crystal  space group  method  result
LaCs4I7  C2/m  r²SCAN+rVV10  electrons per atom (filled shells, Cs 5p) 6.0; band centre from the valence band top (filled shells, Cs 5p) -7.44 eV; electrons per atom (filled shells, La 5d) 1.8; electrons per atom (filled shells, La 4f) 0.2; band centre from the valence band top (filled shells, La 4f) -1.13 eV; electrons per atom (filled shells, I 5p) 5.6
Y4N3  I4/mmm  r2SCAN  wavelength (dip in reflectance) 530 nm; reflectance (dip in reflectance) 18 %